Calculated properties

With PBEsol, we obtain for polar orthorhombic Hf₀.₅Zr₀.₅O₂ (space group 29) with cation-site In at 12.5% and compensating O vacancies on 3.12% of the O sublattice (fully relaxed, one Hf₁₄Zr₁₄In₄O₆₂ special quasirandom structure (SQS), single-domain, x_1 along the long axis and x_3 along P, with P referenced to fluorite) (remark: not checked against measurements; functionals disagree widely) a piezoelectric tensor element e33 of -0.57 C m⁻².

With HSE06, we obtain for polar orthorhombic (Pca21) ZrO2 with Fe on 18.8% of the cation sites and compensating vacancies on 4.69% of the O sites (stress-free, one quasi-random Zr26Fe6O61 cell, single domain, axis 1 the long one and 3 along the polarization as counted from fluorite) (remark: not checked against measurements) a piezoelectric tensor element e33 of -2.25 C m⁻², a piezoelectric tensor element e31 of -2.51 C m⁻², a piezoelectric tensor element e32 of -2.08 C m⁻², a piezoelectric tensor element e15 of -0.41 C m⁻² and a piezoelectric tensor element e24 of 0.45 C m⁻².